DFT results

- Pb$_3$SnSe$_4$ (C2/m, #12), (010) facet, 4.3 Å film: GGA-PBEsol surface energy σ 0.3 J/m²
- ZrNi2Si2 (I4/mmm), Ir substituting for Si, 1 in 10: r²SCAN density of electronic states g(E) within roughly 0.4 eV on either side of the Fermi level 0.589 states/eV per atom
- La$_3$Zn$_2$Ga (Cmmm, #65), (100) facet, 5.2 Å film: HSE (remark: doubtful: it includes the strain energy of another functional's geometry) surface energy σ 0.8 J/m²
- Na$_4$BaAs$_2$ (R-3m, #166): PET-OMAD-S+D3(BJ) (machine-learned potential) volume per atom 25 Å3/atom
- Pt$_5$Au (P4/mmm, #123), (110) facet, 9.9 Å film: HSE calculated band-gap energy 0.0 eV
- YHfN$_2$ (R-3m, #166), (11-20) facet, 4.9 Å film: GGA-PBEsol surface energy σ 2.9 J/m²
- In$_3$Ga$_2$Al$_3$P$_8$ (Pm, #6), neutral P vacancy (VP) (site 4 of 8), 32-atom cell: LDA (remark: doubtful: the moment doesn't fit the electron count, so bands are partly filled on this k-mesh) M$_{tot}$ per cell 0.516 μ_B, maximum local spin moment 0.088 μ_B
- Au5Zn2Al2 (C2/m), (001) surface, 15.5 Å film: r²SCAN (remark: doubtful: the cells may differ in a second way, such as a distortion that only some of them made, so their differences needn't come from the stated change) surface energy σ 0.7 J/m²
- CoMnS$_3$ (P2$_1$/m, #11): HSE density of electronic states g(E) within roughly 0.2 eV on either side of the Fermi level 0.229 states/eV per atom, spin polarisation of the electronic states near the Fermi level 100 %, maximum local spin moment 3.610 μ_B
- AuI (C2/m, #12), two-dimensional structure, 1 layer: MS0 ionization potential 5.0 eV
- HgSbP (P3m1, #156), (11-20) facet, 3.8 Å film: r²SCAN calculated band-gap energy 0.4 eV
- MgPb2S2Se (P3m1), (11-20) surface, 8.1 Å film: r2SCAN+rVV10 (remark: doubtful: it includes the strain energy of another functional's geometry) surface energy σ 0.5 J/m²
- RbAgHgTe$_2$ (C2/m, #12), (100) facet, 20.6 Å film: mBEEF (remark: doubtful: it includes the strain energy of another functional's geometry) surface energy σ 0.1 J/m²
- HfZr$_2$ (P6/mmm, #191), neutral Hf self-interstitial (Hf$_\text{i}$), 36-atom cell: HSE density of electronic states g(E) within roughly 0.4 eV on either side of the Fermi level 0.638 states/eV per atom
- CaRu$_4$Sn$_6$ (I-42m, #121), (001) facet, 4.9 Å film: rMS-RPBEl vacuum work function 4.3 eV
- GeSi3 (P-4m2), (100) surface, 9.7 Å film, hydrogen-capped: LDA ionization potential 4.5 eV